Calculations on LaCoC [P42/mmc] with DFT (PBE) yield a formation energy of -0.17 eV/atom. With r2SCAN meta-GGA, we obtain for cubic Rh₆VTi [Fm3̄m] a formation energy of -0.55 eV/atom. Calculations on hexagonal RuCrAs [P6̄2m] with r2SCAN meta-GGA yield a formation energy of -0.27 eV/atom. Calculations on tetragonal Ir₂NaSi₂ [I4/mmm] with r2SCAN meta-GGA yield a formation energy of -0.67 eV/atom. Calculations on hexagonal close-packed Ge with DFT (PBE) yield a formation energy of 0.33 eV/atom. With DFT (PBE), we obtain for CrPSe2S [Fdd2] a formation energy of -0.35 eV/atom. With DFT (PBE), we obtain for cubic InSc [Pm3̄m] a formation energy of -0.42 eV/atom. With DFT (PBE), we obtain for vacancy-ordered double perovskite MoCs₂Cl₆ a formation energy of -1.51 eV/atom. In the lab, it shows a formation enthalpy of -1512 kJ/mol (single crystal, 298 K). With DFT (PBE), we obtain for monoclinic Be₂Li₃B₄ [C2/m] a formation energy of -0.11 eV/atom. Calculations on trilayer nickelate Ni₃La₄O₈ with r²SCAN+U yield a formation energy of -2.72 eV/atom. With r2SCAN meta-GGA, we obtain for cubic CrMgF₃ [Pm3̄m] a formation energy of -2.67 eV/atom. With DFT (PBEsol), we obtain for hexagonal TiHfSc [P6₃/mmc] a formation energy of 0.07 eV/atom. Calculations on Rb2MnOsH6 [P-3m1] with r²SCAN+rVV10 yield a formation energy of -0.26 eV/atom. Calculations on Hf3Ga2 [Cmmm] with r2SCAN meta-GGA yield a formation energy of -0.36 eV/atom. With r²SCAN+rVV10, we obtain for KCd2Bi2 [I4/mmm] a formation energy of -0.24 eV/atom. Calculations on monoclinic ScBiBa₂O₆ [C2/m] with DFT (PBE) yield a formation energy of -2.41 eV/atom.